DFT results

compound  case  method  remark  infrared intensity (per cell, field normal to the surface) [km/mol]
OH-terminated amorphous InGaZnO$_4$ (6.9 OH nm⁻²)  band of the torsion of OH bonded to Ga (mixed with the skeletal bend at Si bonded to four O; Ga-O stretch of O bonded to Ga and Si; 2 modes per cell) at the reacting site after the step O-H* + Si(OEt)4 → O-Si(OEt)3* + EtOH, simulation cell of 1.2 nm²  r²SCAN+rVV10  not checked against measurements; one small patch, and a learned potential made the glass; the product may have lower forms  13
clean Si(001)-2×1  band of the bend of SiH bonded to three Si (2 modes per cell) at the reacting site after the step SiH3Cl(g) → SiH2Cl* + H* (at the two atoms of one dimer (bare Si and bare Si)), 2.4 nm² cell  r²SCAN+rVV10  not checked against measurements; the product may have lower forms  0.4
Q³ α-cristobalite SiO$_2$(101) surface (4.9 SiOH nm⁻²)  band of the bend of OH bonded to Si (mixed with the Si-O stretch of OH bonded to Si; motion of the slab's own bonds; the higher in wavenumber of 2 such; 2 modes per cell) at the reacting site before the step O-SiMe3* + SiCl4 → O-SiCl3* + SiMe3Cl (earlier: SiMe3(NMe2) binds at O-H and loses NMe2 as HNMe2), simulation cell of 1.6 nm²  rev-vdW-DF2  not checked against measurements  14
clean Al(111) surface  band of the C-C stretch of CH bonded to two C and Ru (mixed with the bend of CH bonded to two C and Ru; the higher in wavenumber of 2 such; 2 modes per cell) at the reacting site after the step RuCp2 → Ru(C5H5)* + C5H5*, simulation cell of 1.1 nm²  r²SCAN+rVV10  not checked against measurements; the product may have lower forms  0.2
ruthenium(0001) carrying a quarter monolayer of oxygen in hcp hollows, (2×2)  band of the bend of CH bonded to two C and Pt (mixed with the C-C stretch of CH bonded to two C and Pt; the highest in wavenumber of 7 such; one mode per cell) at the reacting site after the step Pt(MeCp)Me3 → Pt(MeCp)Me2* + Me*, simulation cell of 1.0 nm²  rev-vdW-DF2  not checked against measurements; the product may have lower forms  0.0
(2×1)-O on Mo(110), 0.5 ML, threefold hollow adsorption  band of the rock of CH3 bonded to Si (mixed with the antisymmetric Si-C stretch of CH3 bonded to Si; the 2nd highest in wavenumber of 3 such; 2 modes per cell) at the reacting site after the step SiMe3(NMe2) → SiMe3* + NMe2*, simulation cell of 1.1 nm²  rev-vdW-DF2  not checked against measurements; the product may have lower forms  6.4
hydroxylated h-La$_2$O$_3$(0001) (10.0 OH nm⁻²)  band of the bend of OH bonded to three La (the highest in wavenumber of 3 such; one mode per cell) at the reacting site before the step O-H* + MoO2Cl2 → O-MoO2Cl* + HCl, simulation cell of 1.2 nm²  DFT-PBEsol  not checked against measurements; one of several forms of this termination  0.6
adsorbate-free monoclinic HfO$_2$(-111)  band of the symmetric Si-Cl stretch of Cl bonded to Si (mixed with the Si-Cl stretch of Cl bonded to Hf and Si; one mode per cell) at the reacting site after the step SiCl4 → SiCl3* + Cl*, simulation cell of 1.3 nm²  DFT-PBEsol  not checked against measurements; the product may have lower forms  21
hydroxylated α-Al$_2$O$_3$(0001) slab bearing 15.3 bridging OH per square nanometer of surface  band of the O-H stretch of hydrogen-bonded OH bonded to two Al (the higher in wavenumber of 2 such; one mode per cell) at the reacting site after the step O-SiMe3* + ZnEt2 → O-ZnEt* + SiMe3Et (earlier: SiMe3(NMe2) binds at O-H and loses NMe2 as HNMe2), simulation cell of 1.4 nm²  rev-vdW-DF2  not checked against measurements; the product may have lower forms  0.9
β-Si$_3$N$_4$(0001) with surface densities of 6.0 nm⁻² for NH$_2$ and 6.0 nm⁻² for NH  band of the bend of NH bonded to two Si (mixed with the bend of CH bonded to two C and Ru; 2 modes per cell) at the reacting site after the step N-H* + Ru(EtCp)(dmpd) → N-Ru(EtCp)* + Hdmpd (dmpd = 2,4-dimethylpentadienyl), simulation cell of 1.5 nm²  rev-vdW-DF2  not checked against measurements; the product may have lower forms  4.9
bare Ir(111)  band of the antisymmetric Mo-F stretch of F bonded to Mo (the higher in wavenumber of 2 such; one mode per cell) at the reacting site after the step MoF6 → MoF5* + F*, 1.0 nm² cell  DFT-PBEsol  not checked against measurements; the product may have lower forms  13